Computed values

At the r2SCAN level, monoclinic (P21/c) Hf0.5Zr0.5O2 with Gd on 6.25% of the cation sites and compensating vacancies on 1.56% of the O sites (clamped to the polar phase's (001) plane at +3% biaxial strain, in its own lowest orientation, one quasi-random Hf15Zr15Gd2O63 cell) (remark: not checked against measurements; 4f levels left out) shows a calculated E_g (counting any defect levels) of 4.28 eV.

According to HSE06 on r2SCAN+rVV10 geometries, wurtzite Al0.67Sc0.33N with 8.33% La on the cation sublattice ((0001) film under -1% biaxial strain, one quasirandom Al28Sc16La4N48 supercell, lowest of the unconstrained polarization-reversal paths found, 48 f.u. reversed) has a calculated E_g (at the transition state) of 3.57 eV.

According to rev-vdW-DF2, HfBr4 (C2/c) (remark: has imaginary modes; on a k-mesh that can miss the band edges) has a calculated E_g of 3.01 eV.

According to HSE06 on r2SCAN+rVV10 geometries, wurtzite ZnO with Mg on 66.7% of the cation sites ((0001) film at -2% biaxial strain, one quasi-random Mg32Zn16O48 cell, lowest unconstrained path found for polarization reversal in 48 formula units) has a calculated E_g (at the transition state) of 4.17 eV.

According to DD-PBE0 on r2SCAN+rVV10 geometries, perovskite SrTiO3 with 1 Ti vacancy and 2 O vacancies in 8 formula units (lowest arrangement found, stress-free, space group P1) (remark: not checked against measurements) has a calculated E_g of 3.45 eV.

According to HSE06 on r2SCAN+rVV10 geometries, tetragonal (P42/nmc) Hf0.5Zr0.5O2:Y with Y at a cation-site fraction of 6.25% and compensating V_O at an O-site fraction of 1.56% (on a (111) polar-phase template at -3% epitaxial strain, in its own energetically favored orientation, one Hf15Zr15Y2O63 quasirandom configuration) (remark: not checked against measurements; the tetragonal cell is distorted, and is tetragonal only on average) has a calculated E_g (counting any defect levels) of 5.46 eV.

At the HSE06 on r2SCAN+rVV10 geometries level, Y-doped layered hexagonal GaN (16.7% of cation sites, layers held flat) (epitaxially strained to the (0001) plane of the wurtzite phase at +3% biaxial strain, single Ga40Y8N48 SQS) (remark: this method missed its lab check) shows a calculated E_g (counting any defect levels) of 2.45 eV.

At the HSE06 on r2SCAN+rVV10 geometries level, a (001) superlattice of perovskite SrTiO3 and LaAlO3 (2 and 2 cation planes in turn, stress-free, space group P4bm) (remark: not checked against measurements) shows a calculated E_g of 3.18 eV.

According to HSE06 on r2SCAN+rVV10 geometries, the Ruddlesden-Popper form of Sr2TiO4 ((001) film at +3% biaxial strain, space group Fmm2) (remark: not checked against measurements; functionals give different space groups) has a calculated E_g of 3.59 eV.

At the PBEsol level, wurtzite AlN with 41.7% Sc on the cation sublattice ((0001) thin film under -2% biaxial strain, one quasirandom Al28Sc20N48 supercell) (remark: the same calculation in HSE06 missed its lab check) shows a calculated E_g (counting any defect levels) of 3.36 eV.

According to r2SCAN+rVV10, Ruddlesden-Popper Sr4Ti3O10 with 2 Al for Ti and 1 O vacancy in 2 formula units (lowest arrangement found, stress-free, space group Amm2) (remark: not checked against measurements) has a calculated E_g of 1.85 eV.

According to HSE06 on r2SCAN+rVV10 geometries, wurtzite Al0.67Sc0.33N with 16.7% B on the cation sublattice ((0001) thin film under -1% biaxial strain, one quasirandom Al24Sc16B8N48 supercell) (remark: this method missed its lab check) has a calculated E_g (counting any defect levels) of 3.38 eV.

At the HSE06 level, Mg,O-codoped wurtzite AlN with 8.33% of the cation sites occupied by Mg and 8.33% of the anion sites by O (zero pressure, one Al44Mg4N44O4 SQS) (remark: this method missed its lab check) shows a calculated E_g (counting any defect levels) of 5.11 eV.

According to HSE06, O-deficient Al-doped monoclinic Hf0.5Zr0.5O2 (P21/c), 6.25% of cations replaced by Al, 1.56% of O sites vacant to balance the dopant and 1.56% more vacant and uncompensated (zero pressure, one Hf15Zr15Al2O62 SQS) (remark: not checked against measurements) has a calculated E_g (counting any defect levels) of 1.96 eV.

At the r2SCAN+rVV10 level, tetragonal HfO2 in P42/nmc with Gd at 6.25% and Sc at 6.25% of the cation sites and O vacancies at 3.12% of the O sites for charge neutrality (zero pressure, one Hf28Gd2Sc2O62 SQS) (remark: not checked against measurements; the tetragonal cell is distorted, and is tetragonal only on average; 4f levels left out) shows a calculated E_g (counting any defect levels) of 4.72 eV.

At the HSE06 on r2SCAN+rVV10 geometries level, layered hexagonal (held flat) AlN with In on 8.33% of the cation sites, with the dopants filling whole columns along c (stress-free, Al44In4N48 cell) (remark: this method missed its lab check) shows a calculated E_g (counting any defect levels) of 3.99 eV.